First-principles data

the gas-phase dissociation TeMe(NHMe) → Te(NHMe) + CH3 | r2SCAN-D4//ωB97X-D3(BJ) (remark: not checked against measurements) | bond dissociation energy at 0 K 1.89 eV
gas-phase dissociation Al(EtCp) → Al + EtCp | CCSD(T)//ωB97X-D3(BJ) (remark: not checked against measurements) | bond dissociation energy at 0 K 3.95 eV
Si(SiH3)Cl2 + Cl channel of gas-phase Si(SiH3)Cl3 dissociation | CCSD(T)//ωB97X-D3(BJ) (remark: not checked against measurements) | bond dissociation energy at 0 K 4.60 eV
BH(CO) + H channel of gas-phase BH2(CO) dissociation | r2SCAN-D4//ωB97X-D3(BJ) (remark: not checked against measurements) | bond dissociation energy at 0 K 3.69 eV
gas-phase dissociation AlMeCl2 → AlMeCl + Cl | B2GP-PLYP-D3(BJ)//ωB97X-D3(BJ) (remark: not checked against measurements) | bond dissociation energy at 0 K 5.05 eV
the gas-phase dissociation InF2(OH) → InF(OH) + F | ωB97M-V//ωB97X-D3(BJ) (remark: not checked against measurements) | bond dissociation energy at 0 K 4.46 eV
gas-phase dissociation GeCpMe3 → GeMe3 + Cp | ωB97M-V//ωB97X-D3(BJ) (remark: not checked against measurements) | bond dissociation energy at 0 K 2.76 eV
gas-phase dissociation SiPhF3 → SiF3 + Ph | B2GP-PLYP-D3(BJ)//ωB97X-D3(BJ) (remark: not checked against measurements) | bond dissociation energy at 0 K 4.71 eV
gas-phase dissociation SiHEt3 → SiEt3 + H | PBE0-D3(BJ)//ωB97X-D3(BJ) (remark: not checked against measurements) | bond dissociation energy at 0 K 3.79 eV
unimolecular gas-phase decomposition of B(NH3) to B + NH3 | r2SCAN-D4//ωB97X-D3(BJ) (remark: not checked against measurements; the neutral has a lower form) | bond dissociation energy at 0 K 0.74 eV
gas-phase dissociation GeH(OMe) → Ge(OMe) + H | PBE0-D3(BJ)//ωB97X-D3(BJ) (remark: not checked against measurements) | bond dissociation energy at 0 K 2.80 eV
gas-phase dissociation BMe2(SiCl3) → BMe2 + SiCl3 | CCSD(T)//ωB97X-D3(BJ) (remark: not checked against measurements) | bond dissociation energy at 0 K 3.87 eV
gas-phase dissociation Rh(EtCp)(cod) → Rh(EtCp) + cod, cod: 1,5-cyclooctadiene | PBE0-D3(BJ)//ωB97X-D3(BJ) (remark: not checked against measurements) | bond dissociation energy at 0 K 3.69 eV
cleavage of the (CF3)2CFCO–CF3 bond in gas-phase C5F10O, parent molecule: perfluoro(3-methyl-2-butanone) | PBE0-D3(BJ)//ωB97X-D3(BJ) (remark: not checked against measurements) | bond dissociation energy at 0 K 3.27 eV
CHFI + F channel of gas-phase CHF2I dissociation | PBE0-D3(BJ)//ωB97X-D3(BJ) (remark: not checked against measurements) | bond dissociation energy at 0 K 4.84 eV
the gas-phase dissociation HfCp2Cl2 → HfCp2Cl + Cl | PBE0-D3(BJ)//ωB97X-D3(BJ) (remark: not checked against measurements) | bond dissociation energy at 0 K 4.57 eV